Crystal, Space group, System, Method, Electron effective mass [mₑ]
Cl2Cs2F2Pb, No. 139, -, r2SCAN, 0.58
CaMgSbI, R-3m, "sheet, 2 layers", r2SCAN+D3(BJ), 0.27
Cd5HgTe6, P31m, -, MVS, 0.16
AsCoO4, No. 12, "atomically thin sheet, 4-layer", r2SCAN+D3(BJ), 0.85